DFT results

## half-Heusler TaFeSb (F-43m)
PBEsol results
K_0: 193 GPa